{"compound": "one Mo atom on a free-standing h-BN monolayer with a four-atom vacancy (one N atom plus its three nearest neighbors removed)", "method": "RPBE on r2SCAN+rVV10 geometries", "remark": "the same calculation in r2SCAN+rVV10 missed its lab check", "E_sheet + E_free atom − E_sheet+atom at the most stable site [eV]": 8.34, "most favourable site energy, adatom on the perfect sheet taken as zero [eV]": -8.47}
{"compound": "first intermediate in the aqueous cleavage of the Si-N bond of Si(OH)3-NHSiH3 (a cluster model of silicon nitride) by water (helped by ethylenediamine)", "system": "3 further explicit waters, etchant at 1 mol/L, associative path; at this point: adduct", "method": "B3LYP-D4/C-PCM", "Si–N(leaving group) distance [Å]": 1.768}